Simulation summary

Cl diffusion within the Σ5 symmetric tilt grain boundary with (310) boundary plane and [001] tilt axis in fcc Cu
functional: PBEsol
remark: the same calculation in r2SCAN missed its lab check
relative energy of substitutional Cl, referenced to the most stable Cl state there: 0.00 eV
relative stability of the Cl_Cu–V_Cu pair (energy above the most stable Cl state there): 0.03 eV
Cl interstitial(cy) energy relative to the Cl ground-state configuration there: 0.29 eV

aqueous Ge-O scission with HF as the etching species (GeH(SiH3)2-OH cluster for SiGe), plus 3 explicit H2O, etchant conc. 1 M, proceeding associatively
functional: PBE0-D3(BJ)/SMD//B3LYP-D4
remark: this method missed its lab check
Gibbs free energy of activation ΔG‡ at 25 °C for the greatest climb from the reactants or any previously reached minimum: 61.9 kJ/mol
log10 of the per-bond transition state theory rate in s⁻¹ at 25 °C in 1 M etchant: 2.0

overlayer of NH2 on Al-terminated Ni2Al3(10-11), surface cell area 1.21 nm²
functional: rev-vdW-DF2
remark: not checked against measurements; the surface itself rearranges
mean formation energy per adsorbate at 10.8 per nm², against NH3(g) and H2(g): -0.96 eV
mean formation energy per adsorbate at 11.6 per nm², against NH3(g) and H2(g): -0.87 eV
mean formation energy per adsorbate at 13.2 per nm², against NH3(g) and H2(g): -0.72 eV

monoclinic hafnium oxide (space group P21/c, no. 14), Li-In pair (Li_i–In_Hf), charge +1, spin 1/2, about C1 symmetry, nucleus: O with 2 Hf at 2.06 to 2.13 Å, 1 Li at 2.13 Å and 1 In at 2.15 Å, 4.95 Å from the atom with the most spin
functional: HSE06
principal component of A(¹⁷O) with the smallest absolute value: -0.23 MHz
¹⁷O HFC principal value Aii (second largest in magnitude): -0.28 MHz
¹⁷O A-tensor eigenvalue of largest magnitude: -12.9 MHz
core spin-polarisation contribution to A_iso(¹⁷O): 3.48 MHz

bare θ-TaN(0001), ending in Ta, F atom (in C5HF6O2; bonded to C; one of 6 alike) of reacted hexafluoroacetylacetone (enol) (split into C5HF6O2 (on Ta) and H (on Ta)), surface coverage 1.12 nm⁻²
functional: r²SCAN on r²SCAN+rVV10 geometries
remark: the surface is metastable, as it has a lower form; other products may be lower
ground-state partial charge on F from Bader analysis: -0.68 e
F Bader charge (core-hole state, incl. hole charge): 0.03 e
adsorbate's uptake of Bader electrons in response to core ionisation (overstates the charge transfer): 0.47
range of initial-state F 1s core-level shifts among like atoms (max − min): 0.24 eV

8-formula-unit BaTiO3 perovskite supercell with 1 Y substituted for Ba and 1 Al for Ti, one quasirandom supercell, relaxed to zero stress, Cm, pseudocubic axes chosen so that a ≤ b ≤ c
functional: PBEsol
remark: not checked against measurements; includes local shifts around the defects
mean Ti polar displacement ⟨ua⟩: 0.028 Å
average Ti polar off-centering along b: 0.028 Å
average c-axis polar displacement of titanium atoms: 0.130 Å

CuAl (space group C2/m, no. 12), vacancy-F pair (V_Cu–F_i), Cu vacancy at the 4i site, nearest neighbor Al at 2.38 Å, β = 125°
functional: r²SCAN + defect scattering theory
remark: not checked against measurements
isotropic average of the dilute-limit defect resistivity per at.%: 16.0 μΩ cm per at.%
dilute-limit defect resistivity per at.% for current along a: 19.3 μΩ cm per at.%
Δρ0,b/c in the dilute limit: 14.4 μΩ cm per at.%
c-axis residual resistivity per atomic percent in the dilute limit: 13.0 μΩ cm per at.%

interstitial H near the interface of pseudomorphic Al0.25Ga0.75As on GaAs(001), 7.0 Å into the GaAs from interface 2, bonded to 1 As + 1 Ga at charge +1, bonded to 1 Ga at charge -1, Fermi level at the VBM of GaAs, against H2 molecules
functional: HSE06
remark: one site in one model; its depth differs with its charge; not checked against measurements
E_f (q = -1): 2.42 eV

layer of (001)-oriented m-HfO2 with an amorphous SiO2 underlayer, O atom (bonded to 1 Si at 1.62 Å and 1 Hf at 2.02 Å with an angle of 149°; 2.5 Å from the defect's centre; 1.3 Å into the amorphous SiO2 from the interface) at an O vacancy with added 2 H (charge +2; 0.9 Å into the monoclinic HfO2 from the interface) in a stack
functional: PBEsol ΔSCF on HSE06 geometries
remark: atoms' shifts narrowly missed their lab check; one small model of the interface
defect-induced shift in the O 1s binding energy of the same atom: 0.67 eV
initial-state contribution to the O 1s core-level shift relative to the same atom without the defect: 0.77 eV
contribution of final-state screening to the oxygen 1s XPS shift compared with the same atom without the defect: -0.10 eV

substrate-free ZrO2 film with a thickness of 8 cation layers, cut parallel to the (011) plane of the polar Pca21 crystal, P along c, 2 F⁻ adsorbed on the P+ surface and 2 F substituting for O on the P− surface per 38 Å²
functional: LDA on r²SCAN+rVV10 geometries
remark: not checked against measurements; includes the effect of the field from its faces' net charge; the bare film is only metastable; it may have no barrier to the lower form; only metastable
ΔE_rxn per surface charge pair for bare slab + HF → modified slab + H2O: -2.700 eV

the reaction SiH2I2* → SiH2I* + I* on Ni-terminated δ-Ni2Si(100) (axes b < a < c) precovered with 5.7 CO per nm², 1.05 nm² cell
functional: rev-vdW-DF2
remark: this method missed its lab check on clean surfaces' barriers; the layer rearranges into a higher form than its reference, and a lower one may exist; it may split as it lands
forward activation barrier from the adsorbed reactant: 0.51 eV

a free-standing (0001) film of 6 cation layers cut from wurtzite (P63mc) ZnO, 2×2 cell, with 4 × (NH2⁻ added on the positive face and H⁺ added on the negative face) per 36 Å² cell
functional: r²SCAN+rVV10
remark: not checked against measurements
effective coordination number CN_eff for cation plane 1, starting from the surface with positive polarization charge: 3.6
effective coordination number CN_eff for cation plane 2, starting from the surface with positive polarization charge: 4.0
effective coordination number CN_eff for cation plane 3, starting from the surface with positive polarization charge: 4.0
effective coordination number CN_eff for cation plane 4, starting from the surface with positive polarization charge: 4.0
effective coordination number CN_eff for cation plane 5, starting from the surface with positive polarization charge: 4.0
effective coordination number CN_eff for cation plane 6, starting from the surface with positive polarization charge: 3.1

amorphous gallium zinc oxide with an atomic Ga:Zn ratio of 1:5, O atom (bonded to 2 Ga and 1 Zn at 1.86 to 2.06 Å), defect-free, melt-quenched sample 7
functional: HSE06 on r²SCAN geometries
remark: such values missed their lab check; a learned potential made the glass
¹⁷O quadrupolar coupling constant C_Q: 4.90 MHz

ZrB2 (zirconium diboride) (space group P6/mmm, no. 191), diffusion of interstitial F, fastest direction, in the (001) plane, at 1 bar F2, assuming a dilute solution and no compound formation
functional: r²SCAN+rVV10 + harmonic transition-state theory on rescaled r²SCAN geometries and vibrations
remark: not checked against measurements
log₁₀[Φ/(atoms m⁻¹ s⁻¹)] at 100 °C: -35.4
log₁₀[Φ/(atoms m⁻¹ s⁻¹)] at 400 °C: -11.7
log₁₀[Φ/(atoms m⁻¹ s⁻¹)] at 800 °C: -0.7

initially bare Ir(100), after adsorbing 13.6 F per nm², removal of one surface atom as IrF4(g), 1.18 nm² cell
functional: r²SCAN+rVV10
remark: not checked against measurements; an upper bound
E_removal (easiest site found, any ligands from the surface): 3.51 eV

SiC (silicon carbide) (space group F-43m, no. 216), Nb on Si's site at the Si core of the 90° Shockley partial, Burgers vector 1/6⟨112⟩, line along ⟨110⟩, glide plane (111), core structure: glide set, with the double-period reconstruction, one defect per 12.3 Å of line
functional: HSE06 on r²SCAN geometries
remark: the same calculation in r2SCAN missed its lab check in Si
Eb to the dislocation (Eb > 0 attractive), EF − E_VBM = 0.64 eV: 0.91 eV
Eb to the dislocation (Eb > 0 attractive), EF − E_VBM = 2.23 eV: 1.46 eV

InF3(s) (space group R-3c), etch reaction InF3(s) + CH3SH(g) → InF2(SCH3)(g) + HF(g)
functional: ωB97M-V//r²SCAN+rVV10
remark: only r2SCAN+rVV10 has a lab check's verdict
overall reaction energy, normalized per atom removed: 3.01 eV

gas-phase conversion of Sn(CH3)3(NH2) to Sn(CH3)2(NH2)2 via protonolysis by NH3 with release of CH4
functional: transition-state theory with Eckart tunneling on r²SCAN-D4//ωB97X-D3(BJ)
remark: the same calculation in ωB97M-V missed its lab check on rates
log10 of the high-pressure-limit rate constant (cm³ molecule⁻¹ s⁻¹) at 100 °C: -33.7
log10 of the high-pressure-limit rate constant (cm³ molecule⁻¹ s⁻¹) at 200 °C: -29.5
log10 of the high-pressure-limit rate constant (cm³ molecule⁻¹ s⁻¹) at 300 °C: -26.7
log10 of the high-pressure-limit rate constant (cm³ molecule⁻¹ s⁻¹) at 400 °C: -24.7

hydrogenated amorphous carbon (a-C:H, 36 at.% H, C96H54 cell), reaction C=C + HBr → C(Br)-CH of one molecule with one C=C bond, at one 1.34 Å bond picked as typical, with the attacked C bonded to 1 H and 2 C, and the double bond's other C to 3 C at angles of 113° and 127° to the bond
functional: r²SCAN on r²SCAN+rVV10 geometries
remark: barely checked against measurements; the glass is a bond-switching model; probably about 0.2 eV too low, to judge by coupled cluster on molecules; the highest of 2 saddles
transition-state energy relative to the gas-phase molecule and pristine glass: 1.99 eV

regular Si atom (as a self-trapping site) near the interface of HfO2/SiO2 on Si0.75Ge0.25(001) strained to Si, 0.2 Å into the amorphous HfO2 from interface 2, the first interface of SiO2 with HfO2, at a site bonded to 4 O, Fermi level at the VBM of Si0.75Ge0.25
functional: HSE06
remark: one site in one model; not checked against measurements
E_f(q = 0) relative to the neutral as-built site: 0.00 eV

amorphous In-Zn oxide (In:Zn = 1:1), O atom (bonded to 3 In and 1 Zn at 2.00 to 2.64 Å), defect-free, quenched sample 6
functional: r²SCAN
remark: such values missed their lab check; a learned potential made the glass
¹⁷O quadrupolar coupling constant C_Q: 1.40 MHz
ηQ: 0.56

elementary step CHCHCCHC* + * → CHCCHC* + CH* on Rh(100)
functional: RPBE//rev-vdW-DF2
remark: not checked against measurements
ΔrE for separately adsorbed species: -0.57 eV

gaseous AlCl2(NCO), name: dichloro(isocyanato)aluminium
functional: G0W0@ωB97X-D3(BJ)//ωB97X-D3(BJ)
binding energy of occupied level 1, counted from the highest, with levels of like energy grouped: 11.8 eV

amorphous gallium zinc oxide with an atomic Ga:Zn ratio of 2:1, Ga atom (with a share of the trapped electrons; neighbours O at 1.85, 1.92 and 1.97 Å; nearest metal Ga at 2.37 Å; 1.68 Å from the defect) at an O vacancy (charge 0; the missing O was bonded to 3 Ga; nearest metals Ga at 1.6 Å, Ga at 1.7 Å, Zn at 3.4 Å, Zn at 3.4 Å and Ga at 3.5 Å)
functional: r²SCAN ΔSCF
remark: not checked against measurements; a learned potential made the glass; includes a lasting rearrangement of the glass
Ga 2p chemical shift in binding energy, referenced to the average of all Ga sites in the defect-free film: -0.21 eV